DFT results

We ran rev-vdW-DF2 on r2SCAN+rVV10 geometries on the reaction Si-H + H2O → Si-OH + H2 of one molecule with one Si-H bond in hydrogenated amorphous silicon carbonitride (a-SiCN:H, 39 at.% H, Si36N22C28H54 cell) (at one 1.48 Å bond picked for a low product, with the attacked Si bonded to 2 H, 1 N and 1 C, and the leaving H to 1 Si) (remark: not checked against measurements; the glass is a bond-switching model) and found that its energy of the unreacted molecule adjacent to the bond vs. the isolated molecule and guest-free glass is -0.36 eV.
We ran RPBE//rev-vdW-DF2 on the bond scission of adsorbed CFO that gives CF* and O* on rhodium (211) (remark: not checked against measurements) and found that its reaction energy at infinite separation of the adsorbed species is 0.05 eV.
We ran PBEsol on HSE06 geometries on Al on Zn's site next to N on O's site in InGaZnO4 (P2/m) (Ga and Zn ordered in rows, charge +1, spin 1/2, on the O site with 2 Ga and 2 Zn at a mean 2.03 Å, about Cs symmetry) and found that its sum of Al atomic spin populations is 0.00 electrons, its sum of Ga atomic spin populations is -0.01 electrons, its sum of In atomic spin populations is 0.00 electrons, its sum of N atomic spin populations is 0.73 electrons, its sum of O atomic spin populations is 0.25 electrons and its sum of Zn atomic spin populations is 0.03 electrons.
We ran r2SCAN-D4//ωB97X-D3(BJ) on the gas-phase dissociative electron attachment e⁻ + Nb(SH)5 → Nb(SH)4⁻ + SH (remark: not checked against measurements; a ground state's spin is unsure) and found that its 0 K thermochemical limit for the reaction is 0.33 eV.
When free-standing Al2O3(100) (θ parent phase, C2/m, thickness of 6 cation layers) (indexed on a 11.8 × 2.9 × 5.6 Å cell, 2×1 cell, with 2 × (O replaced by NH) on each face per 33 Å² cell) is calculated with r2SCAN+rVV10 (remark: not checked against measurements), the average bond length d_avg between surface NH and its 3 coordinating cations is 1.95 angstrom, the ⟨q_Bader⟩ of μ_3-NH at the surface is -1.58 e, the average surface M–O_3c bond length is 1.85 angstrom and the average Bader charge of 3-fold coordinated surface O is -1.68 e.
When a Co(Hf) center in m-HfO2 (charge +2, spin 3/2, about C1 symmetry, nucleus: O with 1 Co at 1.93 Å and 3 Hf at 2.22 to 2.67 Å, 1.93 Å from the atom with the most spin) is calculated with HSE (remark: a lower, rearranged state exists; the ground state is unsure), the ¹⁷O isotropic hyperfine coupling constant is -8.31 MHz, the anisotropic ¹⁷O hyperfine coupling constant b (A∥ = a + 2b) is -7.30 MHz, the ¹⁷O NQCC is -4.68 MHz, the quadrupolar asymmetry parameter η_Q is 0.78, the spin-up minus spin-down electron count in the atom's Voronoi cell is 0.123 electrons and the atomic s spin population ρ_s (PAW sphere) is 0.004 electrons.
When the reaction Hf(NMe2)4 → Hf(NMe2)3* + NMe2* (Hf(NMe2)4 = tetrakis(dimethylamido)hafnium) at a full inhibitor layer of acetic acid (bound by AcOH + OH* → C2H3O2* + H2O; 4.1 per nm²), less one molecule per cell, on amorphous MoO3 with 4.1 OH per nm² (a model of molybdenum's native oxide) (1.46 nm² cell) is calculated with rev-vdW-DF2//r2SCAN+rVV10 (remark: not checked against measurements; from a constrained structure, not a true saddle; its electronic state is in doubt; one patch of a glass that a learned potential made; the reference layer relaxed to a lower form), the activation barrier relative to the adsorbed state is 0.20 eV.
When a surface Co atom (bonded to 9 Co, and to Mo of the adsorbate; 0.2 Å below the adsorbate-free surface's top heavy atom) beside the adsorbed product of the step MoCl4* → MoCl3* + Cl* (earlier: MoCl5 dissociates at its bond to Cl) on bare Co(0001) (coverage 1.19 per nm²) is calculated with PBEsol ΔSCF on r2SCAN+rVV10 geometries (remark: its lab check passed, but had no case like this; its calibration, in a metal, may not carry over; the product may have lower forms; about the mean of a spin-split line), the Co 2p3/2 core-electron binding energy (CEBE) from E_F on a scale anchored to one measured line is 778.64 eV.
When the reaction AlCl2* → AlCl* + Cl* on Ru(0001) is calculated with rev-vdW-DF2 (remark: this method puts whole depositions too far uphill), the reaction energy at infinite separation of the adsorbed species is -0.47 eV.
When the hcp Ru(0001) / 3 atomic planes of Ta-terminated rock-salt TaN(111) / CsCl-type RuAl(110) junction (listed from the bottom up, matched at 21:16:11 surface cells, strained by up to 2.7%, each crystal's close-packed rows turned from the last one's by 11° then 11°) is calculated with r2SCAN + Landauer transport (remark: this method missed its lab check on sharp joins of pure metals; an idealized interface; it has moments that may be an artifact), the area-specific resistance is 1.89 fΩ m², the mean reflection coefficient for electrons arriving from the bottom Ru layer is 76.6 %, the ⟨R⟩ from the top RuAl side is 71.2 % and the Landauer G/A is 0.3911 ×10¹⁵ S/m².
We ran optB88-vdW//rev-vdW-DF2 on the step in which adsorbed H2O and adsorbed I react to give adsorbed HI and adsorbed OH on Ni/Si-terminated NiSi(111) (remark: not checked against measurements) and found that its reaction energy at infinite separation of the adsorbed species is 0.41 eV.
When the reaction BuCHCH2 → C6H12(CH3)* (in which the surface's Si-C bond parts, with what it took from the surface in brackets; BuCHCH2 = 1-hexene) on methyl-functionalized amorphous SiO2 (model of SiOCH) with 2.8 Si-CH3/nm² and 1.4 OH/nm² (1.45 nm² cell, gas at 10 Pa) is calculated with transition-state theory on ωB97M-V//r2SCAN+rVV10 (remark: r2SCAN+rVV10 missed its lab check on sticking probabilities; one patch of a glass that a learned potential made; the slab may have a lower form; with estimated vibrations), the log10 of the rate constant from the adsorbed state in s⁻¹ at 250 °C is -24.7.
When the bcc molybdenum (110) junction with an approximately 7 Å thick melt-quenched Mo2O5 film at the interface (the lowest in energy of 3 small samples, listed from the bottom up, close-packed rows parallel) is calculated with PBEsol + Landauer transport (remark: the same calculation in r2SCAN missed its lab check on sharp joins of pure metals; a learned potential made the glass; the film has reacted with the leads; its magnetic state is unsure), the RA of the spin-up channel alone is 10.7 fΩ m² and the specific resistance for spin-down electrons is 10.0 fΩ m².
When the gas-phase ligand exchange Rh(acac)(cod) + Al(CH3)3 → Rh(CH3)(cod) + Al(acac)(CH3)2 (acac: acetylacetonate, cod: 1,5-cyclooctadiene) is calculated with r2SCAN-D4 on a saddle from the learned potential OrbMol-v2 (remark: not checked against measurements; DFT didn't confirm this saddle), the ΔE_el(separated reactants → TS) for step 1 of 2 on the singlet potential energy surface is -61.6 kJ mol⁻¹.
When a free-standing (010) film of 3 cation layers cut from polar orthorhombic (Pca21) ZrO2 (polar axis c, bare) is calculated with one-shot HSE06 on r2SCAN+rVV10 orbitals and geometries (remark: not checked against measurements), the E(parent bulk) − E(monoclinic P21/c bulk) is 62.4 meV per cation.
When gaseous CH2Cl (name: chloromethyl radical) is calculated with ωB97X-D3(BJ), the Hirshfeld atomic charge of C is -0.10 e, the Hirshfeld charge per H atom is 0.06 e, the Hirshfeld atomic charge of Cl is -0.02 e, the Hirshfeld spin on C is 0.72, the spin population (Hirshfeld) of each hydrogen atom is 0.04 and the Hirshfeld spin on Cl is 0.19.
We ran r²SCAN on a Ge(Hf) center in HfSiO4 (I4_1/amd, #141) (charge 0) (remark: such values missed their lab check) and found that its O 1s binding-energy shift from the defect-free crystal in the initial-state approximation (average of 2 atoms 1.9 Å from the defect center) is 0.62 eV, its O 1s BE(defective) − BE(pristine), initial state only, 2-atom mean for the lower-valued of 2 kinds of site at 2.0 Å from the defect centre is 0.43 eV, its oxygen 1s initial-state chemical shift in binding energy, referenced to the perfect lattice and averaged over the 2 atoms in the higher-valued of 2 distinct sets lying 2.0 Å from the centre of the defect is 0.49 eV and its O 1s binding-energy shift from the defect-free crystal in the initial-state approximation (average of 2 atoms 2.7 Å from the defect center) is -0.71 eV.
When the F(O)-H(i) associate in HfZrO4 (Pc, #7) (polar orthorhombic phase, Hf and Zr in alternate (001) planes, charge +1, spin 1/2, on the O site with 1 Hf and 2 Zr at a mean 2.11 Å, about C1 symmetry, nucleus: Zr with 7 O at 2.07 to 2.21 Å, 3.34 Å from the atom with the most spin) is calculated with HSE (remark: not checked against measurements; this charge is never the stable one), the C_Q(⁹¹Zr) is 14.4 MHz and the quadrupolar asymmetry parameter η_Q is 0.76.
We ran r2SCAN+rVV10 on CH4 on bare beta-Si3N4(0001) (coverage 0.67 per nm², reacted: split into CH3 (on Si) and H (on N), 1 C-H bond opened) (remark: not checked against measurements; the surface is metastable, as it has a lower form; other products may be lower) and found that its reactive adsorption energy E_ads vs. gas-phase adsorbate (more negative = stronger binding) is -1.89 eV.
We ran RPBE on a Co(Al) center in L12 Al3Sc (remark: not checked against measurements) and found that its highest slope of formation energy vs. tensile strain among defect orientations, uniaxial stress along [100] is 31 meV/%.
We ran r2SCAN+rVV10 on Gd-doped wurtzite GaN with Gd on 16.7% of cation sites (stress-free, one quasi-random Ga40Gd8N48 cell) (remark: this method missed its lab check) and found that its ε_∞ perpendicular to c is 5.89 and its high-frequency dielectric constant parallel to the c axis is 5.98.
We ran GGA-PBEsol on polar orthorhombic (Pca21) HfO2 with Gd on 3.12% of the cation sites and Ta on 3.12% of the cation sites (stress-free, one quasi-random Hf30GdTaO64 cell, uniform polarization reversal with oxygen crossing the cation planes, through Pbcm) (remark: the same calculation in r2SCAN+rVV10 missed its lab check; real films switch at far lower fields) and found that its intrinsic switching field from the maximum slope of the energy path, forward is 19.6 MV/cm and its E_c (intrinsic, max. path slope, backward) is 20.5 MV/cm.
When an O vacancy with added 2 H near the interface of amorphous Al2O3 on bixbyite In2O3(001) (1.9 Å into the amorphous Al2O3 from interface 1) is calculated with r²SCAN (remark: one site in one model; includes a wider rearrangement of the stack; a lower structure may be missing; the passivant doesn't stay bonded at the defect; not checked against measurements), the binding energy (positive if bound) relative to 2 free H atoms (Fermi level at the VBM of bixbyite In2O3) is 8.25 eV, the binding energy (positive if bound) relative to 2 free H atoms (Fermi level at mid-gap of bixbyite In2O3) is 6.58 eV and the binding energy (positive if bound) relative to 2 free H atoms (Fermi level at the CBM of bixbyite In2O3) is 4.92 eV.
We ran PW6B95-D3(BJ)//ωB97X-D3(BJ) on the protolytic elimination of HF from InF3 + HCOOH to form In(HCOO)F2 in the gas phase and found that its enthalpy of reaction at 298 K is -62.8 kJ mol⁻¹.